CuAu3Te2 (R-3m) by r2SCAN+rVV10 => mass per unit volume 9.38 g/cm3
Mg2PtAg (P4/mmm, No. 123) by r2SCAN (remark: elastically unstable) => mass per unit volume 8.70 g/cm3
La4RhAgAu2 (R-3m, No. 166) by r2SCAN => mass per unit volume 9.27 g/cm3
Zn3Ga (Pm-3m, No. 221) by r2SCAN (remark: elastically unstable) => mass per unit volume 7.33 g/cm3
V5GaAl2 (I4/mmm) by r2SCAN => mass per unit volume 5.62 g/cm3
Pb2TiO4 (Pnma) by r2SCAN => mass per unit volume 7.02 g/cm3
BaAu3Sn (I4mm) by r2SCAN => mass per unit volume 11 g/cm3
Pt2PdGe (Fmmm, No. 69) by r2SCAN => mass per unit volume 15.7 g/cm3
AlTeS2 (R-3m, No. 166) by r2SCAN (remark: elastically unstable) => mass per unit volume 4.21 g/cm3
Al (I4/mmm, No. 139) by r2SCAN (remark: elastically unstable) => mass per unit volume 2.74 g/cm3; vs experiment: Al (cubic, Fm-3m): density = 2.7 g/cm³ (293 K)
6H-BaFeO3 (P63/mmc) by r2SCAN+U => mass per unit volume 6.24 g/cm3; vs experiment: BaFeO3 (perovskite type): density = 6.303 g/cm³ (X-ray cell volume)
Yb2TeO6 (P321) by r2SCAN => mass per unit volume 7.95 g/cm3
Fe2CoAuN (P4/mmm, No. 123) by r2SCAN => mass per unit volume 11 g/cm3
MgTi2Pt4Zn (R-3m, No. 166) by r2SCAN (remark: elastically unstable) => mass per unit volume 13.1 g/cm3
Ba2In6Sn3 (P-62m, No. 189) by r2SCAN (remark: elastically unstable) => mass per unit volume 6.30 g/cm3
Mg3Pd3In2 (Immm) by r2SCAN (remark: elastically unstable) => mass per unit volume 6.94 g/cm3
Ti2CrNi9 (P4/mmm, No. 123) by r2SCAN => mass per unit volume 8.30 g/cm3
Ba2CaPt2 (Immm, No. 71) by r2SCAN (remark: elastically unstable) => mass per unit volume 7.56 g/cm3
paramontroseite VO2 by r2SCAN+U => mass per unit volume 4.30 g/cm3; vs experiment: density = 4 g/cm³ (paramontroseite, orthorhombic)
CaCu3Rh4O12 (Im-3) by r2SCAN => mass per unit volume 6.87 g/cm3
Ag2MgO4 (I41/a) by r2SCAN => mass per unit volume 6.33 g/cm3
K3Ir(CN)6 (Pbcn, No. 60) by r2SCAN => mass per unit volume 2.56 g/cm3
(NH4)3Ga2(PO4)3 (C2/c, No. 15) by r2SCAN => mass per unit volume 2.74 g/cm3; vs experiment: (NH4)3Ga2(PO4)3 (monoclinic): density = 2.732 g/cm³ (calculated from X-ray cell)
BiTiBO5 (C2/c, No. 15) by r2SCAN => mass per unit volume 6.68 g/cm3